First-principles data

At the GAM level, Be₃CuS₄ [P4̄3m] shows a K_0 of 81 GPa.
According to DFT (PBEsol), the Fe₈Sn(101) surface [I4/mmm] (12.9-Å-thick slab) has a magnetic moment of 2.06 Bohr magnetons per atom.
According to HSE06 hybrid DFT, neutral In on the Ga site (In_Ga) (site 2 of 3) in In₃Ga₃As₄Sb₂ [Pm] (24-atom host supercell) has a calculated E_gap (HOMO-LUMO) of 0.169 eV.
At the DFT (PBEsol) level, the Ga₂GeBi(110) surface [I4̄2d] (4.2-Å-thick slab) shows a work function Φ of 4.21 eV.
At the vdW-DF-cx level, the LaPdAuGe₂(100) surface [P4/nmm] (6.6-Å-thick slab) (remark: doubtful: it includes the strain energy of another functional's geometry) shows a γ_surf of 1.44 J/m2.
According to r2SCAN meta-GGA, HfZrSe₃ [R3̄] has a D_calc of 7.175 g cm⁻³, a mean nearest-neighbor separation of 2.708 Å, an a-axis length of 6.514 Å, a mean separation ⟨d⟩ between hafnium and its 6 closest neighbors of 2.709 Å and a mean separation ⟨d⟩ between zirconium and its 6 closest neighbors of 2.710 Å.
At the DFT (PBEsol) level, Ti2TaNbN4 [I4/mmm] shows an elastic constant C33 of 728.0 GPa, an elastic constant C44 of 128.7 GPa, a VRH Poisson's ratio of 0.264, a polycrystalline P-wave velocity of 7.991 km/s, a transverse sound velocity v_t of the polycrystalline aggregate of 4.523 km/s and a θ_D^el of 696.4 K.
According to r²SCAN+SOC, the UBN(100) surface [Cmcm] (3.5-Å-thick slab) has a DOS within ~0.2 eV of E_F of 2.308 states/eV per atom.
According to PET-OMat-S (machine-learned potential), PdAu₆In₂ [C2/m] has a heat of formation of -0.19 eV atom⁻¹.
According to HSE06 hybrid DFT, the (100) surface of TlSbF6 [C2/m] (3.8 Å film) (remark: doubtful: it includes the strain energy of another functional's geometry) has a γ_surf of 0.06 J/m2.
At the r2SCAN meta-GGA level, the (110) surface of Pd4CuAl3 [P4/mmm] (10.7 Å film) shows a mean nearest-neighbor separation of 2.550 Å, a film thickness t from the outermost nuclear positions of 8.659 Å and a shortest interatomic distance d_min of 2.468 Å.
According to r²SCAN+SOC, CsF₂ [I4/mmm] has a mean atomic volume of 21.0 Å3/atom.
At the HSE06 hybrid DFT level, the Sr₂CeO₄(100) surface [Pbam] (6.1-Å-thick slab) shows a γ_surf of 1.15 J/m2.
At the r²SCAN+SOC level, a neutral Si monovacancy (V_Si) in La₂Cu₃Si [P6₃/mmc] (36-atom supercell, referenced to the pure elements) (remark: doubtful: it includes the strain energy of another functional's geometry) shows an E_f of 2.66 eV.
According to mBEEF, Mo substituting for Zn in LiNbO3-type ZnTiO3 [R3c] (1 in 8) (remark: doubtful: it includes the strain energy of another functional's geometry) has a substitution energy of 1.22 eV.
At the r2SCAN meta-GGA level, a neutral F monovacancy (V_F) (3-fold site) in CsRbHgF₆ [P3m1] (27-atom host supercell) shows a mean outward relaxation of the nearest neighbours around the defect of -0.030 Å and a maximum host-atom displacement Δr_max of 0.566 Å.